| Crystal | Symmetry | Case | Theory | Remark | Result |
|---|---|---|---|---|---|
| the reaction CH3CH(CH3)OH* → CH3CH(CH3)O* + H* on Al-terminated Al3Ti(110) | - | - | harmonic transition-state theory on RPBE//rev-vdW-DF2 | - | log10 of the forward rate constant in s⁻¹ (200 °C) 7.2; log10 of the forward rate constant in s⁻¹ (300 °C) 8.2; log10 of the forward rate constant in s⁻¹ (400 °C) 8.9; log10 of the backward rate constant in s⁻¹ (300 °C, per site at unit coverages) 2.6; log10 of the reaction probability per collision from the gas (300 °C) -6.8 |
| PtBi2 | P31m | r2SCAN structure | LAK | without dispersion, so weakly bound layers or chains may lie too far apart | mean Fermi velocity 6.36 ×10⁵ m/s |
| Mo(110)-(2×1) with 0.5 ML of O in threefold hollow sites | - | surface O atom (bonded to 3 Mo, and to Si of the adsorbate; 0.3 Å above the adsorbate-free surface's top heavy atom) beside reacted SiH3(NiPr2) (split into C6H16NSi (on O) and H (on Mo)), adsorbate coverage of 0.89 per nm² | RPBE ΔSCF on r2SCAN+rVV10 geometries | its lab check passed, but had no case like this; other products may be lower | core-level O 1s binding energy (from the Fermi level, calibrated to one measured line) 531.43 eV |
| a-Si3N4 | - | one H2 molecule, at rest in the lowest-energy site of one cell, centered 2.46 Å from the nearest atom of the pristine glass, shortest contact H–N 2.21 Å | r2SCAN+rVV10 | a learned potential made the glass; for the intact gas, which may also react with the glass | Bader charge of the molecule -0.03 e; bond length in the molecule 0.748 Å; largest displacement of an atom of the glass 0.05 Å; strain energy of the glass 0.03 eV |
| InGaZnO4 (amorphous, quench rate = 270 K/ps) | - | O atom (bonded to 2 In and 2 Zn; 2.89 Å from the defect) at interstitial H (charge +1; as a hydroxyl; nearest metals Zn at 2.4 Å, In at 2.6 Å, Ga at 2.6 Å, In at 2.8 Å and In at 2.9 Å) | HSE06 on r2SCAN geometries | such values missed their lab check; a learned potential made the glass | quadrupole coupling C_Q of ¹⁷O -2.12 MHz |
| intermediate in the aqueous cleavage of the Si-Si bond of Si(OH)3-SiH3 (a cluster model of silicon) by HF with H3O⁺ | - | 3 further explicit waters, etchant at 1 mol/L, its parts already together, associative path; at this point: adduct | ωB97M-V/SMD//B3LYP-D4 | - | Si-Si Wiberg bond order (bond to the leaving group) 0.89; intrinsic atomic orbital charge on the central Si 1.56 e; intrinsic atomic orbital charge on the leaving Si 0.28 e; Si-F Wiberg bond order (new bond) 0.45 |
| GaAs (001) (clean, c(4x4) alpha phase) | - | reaction AsH3(g) → AsH2* + H* (dissociative adsorption; AsH2 goes to the Ga atom and H to the As atom) at the two atoms of one dimer (bare Ga and bare As), central dimer of the block, 1.28 nm² surface cell | rev-vdW-DF2//r2SCAN+rVV10 | r2SCAN+rVV10 missed its lab check on barriers | activation barrier (from the adsorbed state) 1.15 eV; transition-state energy (relative to the separated reactants) 0.66 eV; reverse barrier 1.15 eV |
| gaseous AuMe(N2) | - | name: (dinitrogen)(methyl)gold | ωB97M-V//ωB97X-D3(BJ) | not checked against measurements | vertical ionization energy 9.16 eV; adiabatic ionization energy 9.01 eV; adiabatic electron affinity 0.02 eV; anion vertical detachment energy 0.72 eV |
| gas-phase reaction Ti(OiPr)4 + SiH4 → TiH(OiPr)3 + SiH3(OiPr) | - | - | ωB97M(2)//PBE0-D3(BJ) | not checked against measurements; the saddle lies below the separated products; a lower saddle may have been missed | activation enthalpy at 298 K (one step, from separated reactants) 52.7 kJ/mol |
| diamond cubic silicon | Fd-3m | interstitial Ni atom adjacent to substitutional Al, charge 0, spin 1/2, about Cs symmetry, nucleus: Si with 4 Si at 2.36 Å, 5.88 Å from the atom with the most spin, mean of 2 alike | DD-PBE0 on HSE06 geometries | - | net spin on the atom (in its Voronoi cell) 0.019 electrons |
| amorphous In-Ga oxide (In:Ga = 1:1) | - | O atom (bonded to 3 In and 1 Ga; 3.75 Å from the defect) at interstitial H (charge -1; as a hydroxyl; nearest metals Ga at 2.4 Å, In at 2.6 Å, Ga at 2.9 Å, Ga at 3.0 Å and Ga at 3.1 Å) | LAK on r2SCAN geometries | such values missed their lab check; a learned potential made the glass; metals trap two of the electrons, and in HSE06 such forms are almost never as stable as charge +1; includes a lasting rearrangement of the glass | quadrupole coupling C_Q of ¹⁷O -2.01 MHz |
| clean (100) surface of TiN | - | reaction [C5H7O2]* + Mo(NMe2)4 → NMe2* + [C5H7O2]Mo(NMe2)3* (Mo(NMe2)4 = tetrakis(dimethylamido)molybdenum) at a full inhibitor layer of acetylacetone (enol) (bound by Hacac → C5H7O2* + ½ H2; 3.4 per nm²), 1.78 nm² supercell, gas pressure 10 Pa | transition-state theory on optB88-vdW//r2SCAN+rVV10 | not checked against measurements; a structure isn't fully relaxed; from a constrained structure, not a true saddle; its electronic state is in doubt; with estimated vibrations | log10 of the rate constant of the reaction from the adsorbed state in s⁻¹ (250 °C) -32.7 |
| CHCHNH adspecies on the Si termination of NiSi2(111) | - | - | rev-vdW-DF2 | - | net Bader charge on the adsorbate -1.37 e; work function change on adsorption (one adsorbate per 1.15 nm²) -0.44 eV; highest harmonic wavenumber of the adsorbate 3444 cm-1 |
| amorphous multicomponent oxide with In, Ga and Zn cations in a mole ratio of 2:1:2 | - | In atom (bonded to 6 O at 2.08 to 2.50 Å), quenched structure 3, no defects | HSE06 on r2SCAN geometries | such values missed their lab check, which had only other elements; a learned potential made the glass | quadrupole coupling C_Q of ¹¹⁵In 222 MHz |
| a 3-atom Mn cluster on monolayer WSe2 | - | lowest form found, unreacted with the surface | DFT (PBEsol) | the same calculation in r2SCAN+rVV10 missed its lab check; the heaped form may be barely stable, or a saddle | binding energy per atom against isolated adatoms (positive if bound) 0.94 eV; energy to detach one atom as an isolated adatom 1.87 eV; binding energy per atom against free atoms (positive if bound) 1.74 eV |
| Mo + Sn system (two neutral atoms in free space) | - | lowest-energy electronic solution found, vs. two non-interacting atoms | scalar-relativistic r2SCAN | not checked against measurements | interaction energy (0.8 Å apart) 596.5 eV; interaction energy (0.9 Å apart) 368.0 eV; interaction energy (1 Å apart) 237.2 eV; interaction energy (1.1 Å apart) 157.1 eV; interaction energy (1.2 Å apart) 105.3 eV; interaction energy (1.3 Å apart) 70.97 eV |